Within DFT-r2SCAN, the O interstitial near the amorphous Al₂O₃/bixbyite In₂O₃(001) interface (1.9 Å into the amorphous Al2O3 from interface 2, bonded to 2 Al + 1 In at charge +2, bonded to 4 Al at charge -2, Fermi level at the VBM of bixbyite In2O3, against O2 molecules) (remark: one site in one model; not checked against measurements) is found to have a formation energy (charge -2) of 4.34 eV.
Within CCSD(T)//ωB97X-D3(BJ), the gas-phase dissociation Ga(NH2)3 → Ga(NH2)2 + NH2 (remark: not checked against measurements) is found to have a bond dissociation energy at 0 K of 3.88 eV.
The reaction In (adatom) + Si (top layer) → In (top layer) + Si (adatom) (incorporation of an adatom) on adsorbate-free Si(001)-(2×1) strained biaxially by −3.0% in the surface plane (lateral cell area of 2.22 nm²) was studied in r2SCAN+rVV10 (remark: not checked against measurements; includes a rearrangement of the surface), where its incorporation energy (negative if favourable) equals 0.83 eV.
the gas-phase reaction GeMe3(OtBu) → GeMe2(OtBu) + Me was studied in r2SCAN-D4//PBE0-D3(BJ), where its bond dissociation enthalpy at 298 K equals 303.1 kJ/mol.
An O atom (neighbours Zn at 1.93 Å (which has 4 O), In at 2.09 Å (4 O), In at 2.29 Å (5 O), Zn at 2.42 Å (5 O); 2.71 Å from the defect) at an O vacancy (charge +2; the missing O was bonded to 2 In and 1 Ga; nearest metals In at 2.2 Å, Ga at 2.7 Å, Zn at 2.7 Å, In at 2.7 Å and Zn at 3.0 Å) in amorphous InGaZnO_x (In/Ga/Zn molar ratio 2/1/1) (1 eV line broadening, absolute energy scale set by the measured peak of ZnO) was studied in r2SCAN with half a core hole (remark: such values missed their lab check; a learned potential made the glass), where its onset of the O K-edge absorption (where the cross-section reaches 0.25 Mb) equals 530.27 eV, its centroid of the O K-edge absorption (over 528 to 548 eV) equals 538.17 eV, its peak energy of the O K-edge absorption (1st of 5 peaks) equals 533.5 eV, its peak energy of the O K-edge absorption (2nd of 5 peaks) equals 535.9 eV, its peak energy of the O K-edge absorption (3rd of 5 peaks) equals 538.3 eV and its peak energy of the O K-edge absorption (4th of 5 peaks) equals 541.0 eV.
Al(acac)Cl2 adsorbed on Al/Ni-terminated NiAl(110) (acac: acetylacetonate) was studied in rev-vdW-DF2, where its zero-point energy change on adsorption equals -0.02 eV, its net Bader charge on the adsorbate equals -0.43 e, its work function change on adsorption (one adsorbate per 1.64 nm²) equals -0.85 eV and its highest harmonic wavenumber of the adsorbate equals 3124 cm-1.
Within r2SCAN+rVV10, W in place of Hf at the 180° domain wall on (100) in polar orthorhombic (Pca21) Hf0.5Zr0.5O2 (with the tetragonal pattern reversed and the polar layers in register, cations ordered in planes that alternate along c, charge +2, defect at (0, 0, 0) of the non-polar parent's cell, one defect per 51 Å² of wall) (remark: not checked against measurements; uncorrected for its images' field, which can attract the wall) is found to have a binding energy to the wall (positive if they attract) of 0.164 eV and a size of its energy difference between the two domains of 0.005 eV.
One CO2 molecule in C₉₆H₅₄ model of a-C:H at 36 at% H (static geometry at the minimum-energy site of one simulation cell, centre 2.44 Å from the closest atom of the guest-free glass, closest contact O···H = 2.48 Å) was studied in r2SCAN+rVV10 (remark: the glass is a bond-switching model; for the intact gas, which may also react with the glass), where its harmonic wavenumber of the guest with the glass held still (highest mode) equals 2400 cm-1, its harmonic wavenumber of the guest with the glass held still (2nd highest mode) equals 1350 cm-1, its harmonic wavenumber of the guest with the glass held still (3rd highest mode) equals 630 cm-1, its harmonic wavenumber of the guest with the glass held still (4th highest mode) equals 620 cm-1, its harmonic wavenumber of the guest with the glass held still (5th highest mode) equals 100 cm-1 and its harmonic wavenumber of the guest with the glass held still (6th highest mode) equals 100 cm-1.
RuHF₄/RuAl(100) (Al-terminated) was studied in rev-vdW-DF2, where its shortest bond from adsorbate Ru to surface Al equals 2.73 Å, its shortest bond from adsorbate F to surface Al equals 1.78 Å, its Ru-F bond length within the adsorbate equals 2.13 Å and its Ru-H bond length within the adsorbate equals 1.60 Å.
The etch reaction LaF3(s) + 2 HNMe2(g) → LaF(NMe2)2(g) + 2 HF(g) of bulk crystalline LaF₃ [P-3c1] was studied in RPBE//r2SCAN+rVV10 (remark: only r2SCAN+rVV10 has a lab check's verdict), where its overall reaction energy per atom removed equals 5.51 eV.
The W-vacancy pair (W(In)–V(In)) in IGZO [P2/m, monoclinic] (Ga and Zn ordered in rows, charge +2, spin 1, on the In site with 6 O at a mean 2.19 Å and the In site with 6 O at a mean 2.19 Å, about C2 symmetry, nucleus: Ga with 5 O at 1.87 to 2.21 Å, 3.83 Å from the atom with the most spin, mean of 2 alike) was studied in r2SCAN on HSE06 geometries (remark: the isotropic part lacks core polarization; in a test radical the isotropic part was over 25% off the all-electron value), where its isotropic ⁶⁹Ga hyperfine coupling a equals -6.37 MHz and its axial ⁶⁹Ga hyperfine coupling b (A∥ = a + 2b) equals 0.15 MHz.
2H-MoS₂ (P63/mmc) containing 2.3×10²¹ cm⁻³ substitutional P_S defects (6.25% of S sites) (bulk layered host at its undoped r2SCAN+rVV10 lattice constants, regularly spaced neutral dopants, without spin-orbit effects) was studied in r2SCAN on r2SCAN+rVV10 geometries (remark: not checked against measurements), where its Fermi level below the valence band edge (undoped host with as many holes in jellium) equals 0.700 eV.